{"compound": "Th3OsAs2", "space_group": "P4/nmm", "method": "r2SCAN", "ΔEf [eV/atom]": -1.1}
{"compound": "RbNdRu4P4", "space_group": "C2/m", "method": "r2SCAN", "remark": "4f moments left out", "net spin moment [μ_B/atom]": 0.0}
{"compound": "calcite-type titanium(III) borate", "method": "PBE", "density [g cm⁻³]": 3.71, "ΔE vs. competing phases [meV/atom]": 85, "cohesive energy [eV/atom]": 6.76, "N(EF) [per eV per atom]": 0.66}
{"compound": "K2AgCuF6", "space_group": "C2/m", "method": "r2SCAN", "largest site-resolved magnetic moment [μ_B]": 1.03, "volume magnetization μ0M [T]": 0.00, "E(lowest non-FM order) − E(FM) [meV per magnetic atom]": -65}